Simulation summary

[harmonic transition-state theory on optB88-vdW//rev-vdW-DF2] the reaction SiHCl3* → SiCl3* + H* on Ni/Si-terminated NiSi(111) precovered with 1.3 iPr-amd per nm², 1.54 nm² cell, iPr-amd: N,N'-diisopropylacetamidinate (remark: the same calculation in rev-vdW-DF2 missed its lab check on clean surfaces' barriers; the layer rearranges into a higher form than its reference, and a lower one may exist; may be too fast, as any rise to the separated fragments isn't counted): log10 of the forward rate constant in s⁻¹ (200 °C) = 5.9, log10 of the forward rate constant in s⁻¹ (300 °C) = 7.0, log10 of the forward rate constant in s⁻¹ (400 °C) = 7.7, log10 of the reaction probability per collision from the gas (300 °C, if the layer doesn't block it) = -3.7
[HSE06-D3(BJ)//r2SCAN+rVV10] fluorinated bixbyite In2O3(111), with 3.4 F per nm², reaction In* + 3 F* + 2 CH3OH(g) → In vacancy + InF(OCH3)2(g) + 2 HF(g) at a top In atom (originally bonded to 3 O and 3 F), 1.78 nm² cell (remark: r2SCAN+rVV10 missed its lab check on which materials etch): overall reaction energy per atom removed = 6.76 eV
[HSE] zinc-blende ZnS in F-43m, Co on Zn's site, in its lowest form at each charge (remark: not checked against measurements): relaxation volume (charge -1, Fermi level at the valence band top) = -3.5 Å³, relaxation volume (charge -1, Fermi level at the conduction band bottom) = -13.6 Å³, slope of the formation energy with tensile biaxial strain in the (001) plane (charge -1, Fermi level at the valence band top) = 13 meV/%, slope of the formation energy with tensile strain under uniaxial stress along [110] (charge -1, Fermi level at the valence band top, minimum over orientations) = 2 meV/%, slope of the formation energy with tensile strain under uniaxial stress along [110] (charge -1, Fermi level at the valence band top, maximum over orientations) = 12 meV/%
[rev-vdW-DF2] β-Si3N4(0001) with 6.0 NH2 and 6.0 NH per nm², band of the bend of NH bonded to two Si (mixed with the torsion of NH2 bonded to Si; the 3rd highest in wavenumber of 3 such; one mode per cell) at the reacting site before the step N-HfCl3* + NH3 → N-HfCl2(NH2)* + HCl (earlier: HfCl4 binds at N-H and loses Cl as HCl), 1.5 nm² cell (remark: not checked against measurements): infrared intensity (per cell, field normal to the surface) = 0.4 km/mol
[ωB97X-D3(BJ)] vapor-phase oxidative addition (OA) step RhCl(CO) + HF → RhHClF(CO): Hirshfeld charge on the Rh in the product = 0.52 e
[RPBE//rev-vdW-DF2] reaction Co(EtCp)2* + H* → Co(EtCp)* + EtCpH* on Co/Si-terminated CoSi2(110), EtCpH: 1-ethylcyclopentadiene (remark: this method puts whole depositions too far uphill): reaction energy (each species adsorbed separately) = -0.87 eV
[rev-vdW-DF2] the reaction Ru(acac)3* → Ru(CH3C(O)CHC(CH2)O)(acac)2* + H* on Ru(0001) precovered with 5.0 CH3 per nm², 1.59 nm² cell, acac: acetylacetonate: C-H distance in the transition state (breaking bond) = 1.50 Å, magnitude of the transition state's imaginary frequency (rigid slab) = 927 cm-1, net Bader charge on the adsorbate in the transition state = -1.20 e, zero-point correction to the forward barrier = -0.14 eV
[r2SCAN+rVV10] OH-terminated α-cristobalite SiO2(101), 4.9 single SiOH/nm², reaction O-Mo(NtBu)2(NMe2)* + H2O → O-Mo(NtBu)(NHtBu)(NMe2)(OH)* (addition across a double bond; following O-H* + Mo(NtBu)2(NMe2)2 → O-Mo(NtBu)2(NMe2)* + HNMe2; the grafted Mo is bonded to one O of the surface), surface supercell of 1.63 nm²: zero-point correction to the activation barrier (from the adsorbed state) = -0.11 eV, zero-point correction to the transition-state energy (relative to the separated reactants) = 0.01 eV, zero-point correction to the adsorption energy before reaction = 0.12 eV
[r²SCAN] amorphous Ga-Zn-O with Ga:Zn = 2:1, O atom (bonded to 3 Ga and 1 Zn; 2.62 Å from the defect) (the lower in shift of 2 such) at an O vacancy holding two H (charge 0; as two H on metals; the missing O was bonded to 2 Ga and 1 Zn; nearest metals Ga at 1.7 Å, Ga at 1.9 Å, Zn at 2.0 Å, Zn at 3.0 Å and Ga at 3.1 Å) (remark: not checked against measurements; a learned potential made the glass; with the core hole its sign may differ): initial-state O 1s binding-energy shift (relative to its element's mean in the defect-free film) = 0.31 eV, initial-state O 1s binding-energy shift (relative to the same atom without the defect) = -0.11 eV
[r²SCAN] amorphous In-Ga-O with In:Ga = 1:5, In atom (bonded to 6 O; 3.46 Å from the defect) at an O vacancy holding one H (charge +1; as H on metal; the missing O was bonded to 3 Ga; nearest metals Ga at 2.0 Å, Ga at 2.1 Å, Ga at 2.2 Å, In at 3.5 Å and In at 3.7 Å) (remark: not checked against measurements; a learned potential made the glass; without the cell's charged background, about 0.2 eV higher per unit of positive charge; with the core hole its sign may differ): initial-state In 1s binding-energy shift (relative to its element's mean in the defect-free film) = 0.18 eV, initial-state In 1s binding-energy shift (relative to the same atom without the defect) = -0.07 eV
[r²SCAN] monoclinic HfO2 in P21/c, Ba on Hf's site next to interstitial Li, charge -1: Bader charge of Hf (one atom 4.5 Å from the defect's centre) = 2.62 e, Bader charge of O (one atom 4.5 Å from the defect's centre) = -1.35 e
[RPBE ΔSCF on r2SCAN+rVV10 geometries] clean C54-TiSi2(001) slab, F atom (bonded to Ti of the surface) of reacted SiMe3F (split into C3H9Si (on Si and Ti) and F (on Ti)), surface coverage 0.64 nm⁻² (remark: not checked against measurements; the thin slab distorts; the surface is metastable, as it has a lower form; other products may be lower): core-level F 1s binding-energy shift (relative to F bonded to Si in gaseous SiMe3F, after adding the adsorbate-free surface's work function) = -4.28 eV
[HSE] zinc-blende GaAs in F-43m, As on Ga's site next to Te on As's site, charge 0, spin 1/2, about C3v symmetry, nucleus: As with 3 Ga at 2.44 to 2.45 Å and 1 As at 2.51 Å, 2.51 Å from the atom with the most spin, mean of 3 alike (remark: the isotropic part lacks core polarization; in a test radical the isotropic part was over 25% off the all-electron value): principal ⁷⁵As hyperfine value (smallest in size) = 96.3 MHz, principal ⁷⁵As hyperfine value (middle in size) = 96.3 MHz, principal ⁷⁵As hyperfine value (largest in size) = 199 MHz
[r²SCAN] TaSi2 in P6_222, hexagonal, Ir diffusion via vacancies, substitutional on the Si site, paired with a Si vacancy, chemical potentials limited by the elemental phases or spontaneous vacancy formation, competing compounds neglected (remark: this method missed its lab check; diffusion in real samples may be far faster): activation energy of diffusion with equilibrium vacancies (Ta-rich) = 1.92 eV, activation energy of diffusion with equilibrium vacancies (Si-rich) = 2.61 eV
[r2SCAN+rVV10] w-AlN(0001) parallel-plate capacitor (NiAl(110) plates, shorted, V = 0), 8 cation planes thick, CsCl-type NiAl strained to fit the film, abrupt single-domain model, polarized from bottom to top, with one N moved from the film's outermost layer into the electrode at the bottom interface, one per 42 Å², neutral cell, planes counted from the interface that the polarization points away from (remark: not checked against measurements; the electrode is strained by up to 6.0%; an electrode reconstructed): defect-induced band shift relative to the Fermi level in cation plane 1 = -0.12 eV, defect-induced band shift relative to the Fermi level in cation plane 2 = 0.17 eV, defect-induced band shift relative to the Fermi level in cation plane 3 = 0.17 eV, defect-induced band shift relative to the Fermi level in cation plane 4 = 0.14 eV, defect-induced band shift relative to the Fermi level in cation plane 5 = 0.10 eV, defect-induced band shift relative to the Fermi level in cation plane 6 = 0.07 eV
[r²SCAN] a-InGaZnO (In:Ga:Zn = 1:3:2), Zn atom (bonded to 5 O; to 4 O without the defect; 2.35 Å from the defect) at interstitial H (charge -1; as a hydroxyl; nearest metals Zn at 2.4 Å, Zn at 2.4 Å, Zn at 2.4 Å, Ga at 2.6 Å and In at 2.7 Å) (remark: not checked against measurements; a learned potential made the glass; metals trap two of the electrons, and in HSE06 such forms are almost never as stable as charge +1; includes a lasting rearrangement of the glass; without the cell's charged background, about 0.2 eV higher per unit of positive charge; with the core hole its sign may differ): initial-state Zn 1s binding-energy shift (relative to its element's mean in the defect-free film) = 0.00 eV, initial-state Zn 1s binding-energy shift (relative to the same atom without the defect) = -0.03 eV
[r²SCAN] O vacancy with added NH near the interface of SiO2 on relaxed Si0.25Ge0.75(001), at a depth of 0.0 Å in amorphous SiO2 from interface 1 (remark: one site in one model; not checked against measurements): passivation reaction energy (negative if exothermic) exchanging atoms with N2 molecules and H2 molecules (Fermi level at mid-gap of Si0.25Ge0.75) = -1.82 eV, passivation reaction energy (negative if exothermic) from NH3, releasing H2 (Fermi level at mid-gap of Si0.25Ge0.75) = -0.83 eV
[PBE0-D4//rev-vdW-DF2] solid Er(C11H24N3)(C5H5)2 (C11H24N3 has SMILES CC(C)[N-]C(=NC(C)(C)C)NC(C)C), molecular crystal, space group 61 (Pbca), unit cell of 8 formula units (remark: the same calculation in rev-vdW-DF2 missed its lab check on differences between like compounds): static sublimation energy (no vibrations) = 114.8 kJ/mol, sublimation enthalpy at 298 K (estimated as the static energy minus 2RT) = 109.9 kJ/mol, D4 dispersion part of the static sublimation energy = 125.6 kJ/mol
[scalar-relativistic CCSD(T)] an isolated pair of neutral Hf and Tl atoms, lowest electronic state found, head-on collision, by centre-of-mass energy (remark: not checked against measurements): distance of closest approach (at 300 eV) = 1.018 Å
[LAK with a full core hole on r2SCAN geometries] amorphous In-Zn oxide (In:Zn = 1:1), O atom (neighbours Zn at 1.95 Å (which has 4 O), In at 2.07 Å (5 O), In at 2.14 Å (6 O), In at 2.25 Å (5 O); 2.55 Å from the defect) at an O vacancy (charge 0; the missing O was bonded to 3 In and 1 Zn; nearest metals Zn at 1.6 Å, In at 2.0 Å, In at 2.0 Å, In at 2.9 Å and In at 3.1 Å), 1 eV broadening, energy scale calibrated to ZnO's measured peak (remark: such values missed their lab check; a learned potential made the glass): peak energy of the O K-edge absorption (5th of 5 peaks) = 547.2 eV
[HSE] interstitial O near the interface of amorphous HfO2 on amorphous InGa3Zn2O8, 3.1 Å into the amorphous HfO2 from interface 1, bonded to 1 Hf + 2 O at charge +2, bonded to 4 Hf at charge -2 (remark: one site in one model; its depth differs with its charge): net spin moment (charge state +2) = 0.00 μB, length of the O atom's shortest bond, to O (charge state +2) = 1.403 Å, intrinsic atomic orbital (IAO) charge of the O atom (charge state +2) = 0.01 e
[GGA-PBEsol] W in Im-3m, cubic, substitutional Mg on the W site at the 1/2⟨111⟩ 71° mixed dislocation, dislocation with b = 1/2⟨111⟩ lying along ⟨111⟩ in the (110) slip plane, defect–image distance 8.2 Å along the line: distance from Mg to its nearest atom (at the core) = 2.74 Å, Löwdin charge of Mg (at the core) = 1.16 e, distance of its best site from the core's centre = 2.4 Å, excess Voronoi volume of its best site in the clean core = 13.0 %
[r²SCAN] CuAu-I ordered InGaAs2 in P-4m2, Be on Ga's site next to Te on As's site, In and Ga in alternate (001) planes (the real alloy is mostly random), charge 0, Cs symmetry: mean distance from Be to 3 As neighbours (for the defect's Be, 64-site cell, one k-point) = 2.293 Å, net spin moment = 0 μB
[r²SCAN] NbB2 in P6/mmm, hexagonal, Rh diffusion via vacancies, substitutional on the Nb site, paired with V_Nb: Bader charge of Rh (at the transition state) = -0.29 e, magnetic moment of Rh (at the transition state) = 0 μB, relaxation volume (at the transition state) = 3.0 Å³, shortest Rh-B distance (at the transition state) = 2.12 Å, shortest Rh-Nb distance (at the transition state) = 2.65 Å
[PBEsol on rescaled r2SCAN geometries] TiAl in P4/mmm, tetragonal, free-standing (111) nanofilm (thickness 2.31 nm), 10 atomic layers thick, transport along [11-2] at 300 K, indices refer to the four-atom unit cell (remark: not checked against measurements; a lower magnetic state may have been missed; functionals differ widely on its moments): ballistic conductance per width = 14.4 G₀/nm, ballistic conductance per cross-sectional area = 0.484 ×10¹⁵ S/m², ratio to the bulk's ballistic conductance per area = 0.576, ratio to the bulk's conductivity (at the same constant relaxation time) = 0.343, share of the ballistic conductance in the majority spin channel = 54 %
[rev-vdW-DF2] pristine Ni(111), ordered monolayer of the thiol C18H38S (R-SH → RS* + ½ H2, R = octadecyl), molecular coverage 5.5 nm⁻², 2 per periodic cell: number of gauche bonds in the tails = 0 per cell, mean number of bonds to the surface = 3 per molecule, mean bond length from the molecule's S to the surface's Ni = 2.29 Å
[LAK on r2SCAN geometries] a-InGaZnO (In:Ga:Zn = 2:3:1), O atom (bonded to 2 In and 2 Ga; 3.19 Å from the defect) at an O vacancy (charge +2; the missing O was bonded to 2 In and 1 Ga; nearest metals In at 2.1 Å, In at 2.4 Å, Ga at 2.8 Å, Ga at 3.1 Å and Zn at 3.3 Å) (remark: such values missed their lab check; a learned potential made the glass; includes a lasting rearrangement of the glass): quadrupole coupling C_Q of ¹⁷O = 3.83 MHz
[PBEsol on r2SCAN geometries] AuAl2 in Fm-3m, cubic, Mn diffusion via vacancies, substitutional on the Al site, paired with V_Al (remark: not checked against measurements): solute-vacancy binding energy (positive if they attract) = 0.02 eV
[r²SCAN] a-InGaZnO (In:Ga:Zn = 3:1:1), In atom (bonded to 6 O; 3.68 Å from the defect) at an O vacancy (charge +2; the missing O was bonded to 2 In and 1 Ga; nearest metals Ga at 2.1 Å, In at 2.2 Å, In at 2.3 Å, In at 3.2 Å and Zn at 3.3 Å) (remark: not checked against measurements; a learned potential made the glass; includes a lasting rearrangement of the glass; without the cell's charged background, about 0.2 eV higher per unit of positive charge; with the core hole its sign may differ): initial-state In 1s binding-energy shift (relative to its element's mean in the defect-free film) = -0.20 eV, initial-state In 1s binding-energy shift (relative to the same atom without the defect) = -0.11 eV
[r2SCAN+rVV10//rev-vdW-DF2] Ni(iPr-dad)2 adsorbed on Al/Ni-terminated NiAl(110) precovered with 21.9 Ni per nm², 1.64 nm² cell, iPr-dad: 1,4-diisopropyl-1,4-diazabutadiene (remark: the same calculation in rev-vdW-DF2 missed its lab check on clean surfaces; may include the slab's own magnetism): adsorption energy (negative if bound) = -3.18 eV
[HSE06 on r2SCAN geometries] a-InGaZnO (In:Ga:Zn = 1:4:1), O atom (bonded to 1 In, 1 Ga and 1 Zn; 3.74 Å from the defect) at an O vacancy (charge 0; the missing O was bonded to 1 In and 2 Ga; nearest metals Ga at 1.3 Å, In at 1.9 Å, Ga at 2.0 Å, Zn at 3.3 Å and Ga at 3.4 Å) (remark: such values missed their lab check; a learned potential made the glass): quadrupole coupling C_Q of ¹⁷O = 5.62 MHz
[BEEF-vdW on rev-vdW-DF2 geometries] pristine Rh(111), ordered monolayer of the thiol C12H10S (R-SH → RS* + ½ H2, R = biphenyl-4-yl), molecular coverage 3.22 nm⁻², 1 per periodic cell (remark: not checked against measurements): reaction energy per molecule (from the uncoated surface and the gas, negative if favourable) = -1.95 eV, work function of the uncoated surface = 5.37 eV